DFT results

Calculations on HfZrTi2O8 (Pm) (+2% uniaxial strain along [001], other dimensions held) with DFT-PBEsol yield a nearest-neighbor distance averaged over all atoms of 1.897 Å, a minimum distance from Zr to its nearest neighbors of 1.977 Å and a longest Zr–X distance (X = first-shell neighbor) of 2.133 Å.